First-principles data

At the r2SCAN+rVV10 level, the point defect Ta_i in antimonselite (antimony selenide) (remark: the guest may have taken a host atom's site; this charge state isn't settled) shows a distance from the Ta atom to its nearest neighbour, Se (charge +2) of 2.42 Å.

According to r2SCAN+rVV10, interstitial Ta in MgZnSe2 (P-4m2) (an ordered alloy) has a distance from the Ta atom to its nearest neighbour, Se (charge +4) of 2.48 Å, a distance from the Ta atom to its nearest neighbour, Se (charge +3) of 2.65 Å, a distance from the Ta atom to its nearest neighbour, Zn (charge +2) of 2.74 Å, a distance from the Ta atom to its nearest neighbour, Zn (charge +1) of 2.52 Å and a distance from the Ta atom to its nearest neighbour, Se (charge 0) of 2.47 Å.

According to DFT-HSE06, interstitial Ta in MgZn7Se8 (F-43m) (an ordered alloy) has a distance from the Ta atom to its nearest neighbour, Se (charge +3) of 2.66 Å, a distance from the Ta atom to its nearest neighbour, Se (charge +2) of 2.76 Å and a distance from the Ta atom to its nearest neighbour, Zn (charge +1) of 2.52 Å.